DFT results

formula & symmetry & theory & result \\
\hline
InGaB2N4 & I-42m, tetragonal & vdW-DF2 & electron effective mass m* 0.24 m_0 \\
InGa3P2Sb2 & R3m, rhombohedral & LDA & bulk modulus B 63 GPa \\
La3CSn & Pm-3m & LDA (VWN) & near-Fermi-level density of states (DOS, window half-width ≈ 0.2 eV) 0.542 states/eV per atom \\
Ti3MoN4 & P-6m2, hexagonal & HISS+SOC & V/N 9.5 A^3/atom \\